According to rev-vdW-DF2, substitutional Sc at a lattice site 2.3 Å below the stepped Mo(321) surface has a height h of Sc above the top atoms of the bare surface of -2.32 Å, a Δr(Sc) relative to the lattice site of 0.02 Å, a nearest-neighbor Sc–Mo distance of 2.69 Å, a q_Bader(Sc) of 1.20 e and a maximum atomic displacement d_max in the host of 0.22 Å.

At the rev-vdW-DF2 level, Sc in place of one Si atom 0.3 Å below the Si-terminated C49-TiSi2(021) surface (axes a < c < b) (remark: the real surface would probably be partly covered by its own adatoms) shows a height h of Sc above the top atoms of the bare surface of 0.15 Å, a Δr(Sc) relative to the lattice site of 0.49 Å, a nearest-neighbor Sc–Si distance of 2.78 Å, a nearest-neighbor Sc–Ti distance of 2.94 Å, a q_Bader(Sc) of 1.18 e and a maximum atomic displacement d_max in the host of 0.20 Å.

At the rev-vdW-DF2 level, Sc in place of one Ir atom 3.8 Å below the Ir(100) surface (remark: the real surface reconstructs, unlike this one) shows a height h of Sc above the top atoms of the bare surface of -3.77 Å, a Δr(Sc) relative to the lattice site of 0.00 Å, a nearest-neighbor Sc–Ir distance of 2.74 Å, a q_Bader(Sc) of 1.46 e and a maximum atomic displacement d_max in the host of 0.06 Å.

According to rev-vdW-DF2, Sc_Mo in Mo3Si(110) (Si-terminated, site depth 0.6 Å) has a height h of Sc above the top atoms of the bare surface of -0.22 Å, a Δr(Sc) relative to the lattice site of 0.35 Å, a nearest-neighbor Sc–Si distance of 2.66 Å, a nearest-neighbor Sc–Mo distance of 2.79 Å, a q_Bader(Sc) of 1.38 e and a maximum atomic displacement d_max in the host of 0.12 Å.

According to rev-vdW-DF2, Sc_Zr in ZrSi2(021) (Si-terminated, site depth 4.6 Å) (c < a < b setting) has a height h of Sc above the top atoms of the bare surface of -4.63 Å, a Δr(Sc) relative to the lattice site of 0.02 Å, a nearest-neighbor Sc–Si distance of 2.70 Å, a q_Bader(Sc) of 1.31 e and a maximum atomic displacement d_max in the host of 0.02 Å.